- La2ScAlO6 (R-3), (11-20) surface, 5.6 Å film: DFT-r2SCAN (remark: doubtful: it includes the strain energy of another functional's geometry) surface energy 1.20 J m-2
- rocksalt strontium oxide (No. 225), neutral Sr monovacancy, supercell size: 32 atoms, chemical potential limit: Sr-rich: PET-OMat-S (machine-learned potential) defect formation energy 7.31 eV
- PtTe2 (platinum ditelluride) (No. 164), neutral Te monovacancy, supercell of 27 atoms: PBE+D3(BJ) D(E) averaged from about 0.4 eV below to about 0.4 eV above EF 0.418 states/eV per atom
- TiTaC2 (No. 166): DFT-PBEsol D(E) averaged from about 0.2 eV below to about 0.2 eV above EF 0.295 states/eV per atom, average Fermi velocity 6.834 10⁵ m/s
- MgAlB4 (No. 71), neutral Al monovacancy, pure-element reservoirs, 24-atom supercell: revTPSS (remark: doubtful: it includes the strain energy of another functional's geometry) defect formation energy 2.30 eV
- RbO3Cl (R3m): GLLB-SC computed band gap Eg 8.13 eV
- δ′-LiAl3, (111) surface, 6.9 Å thick film: DFT-PBE (remark: doubtful) D(E) averaged from about 0.2 eV below to about 0.2 eV above EF 0.542 states/eV per atom
- Co2PtNi4 (No. 12): DFT-PBE V/N 11.8 Å³/atom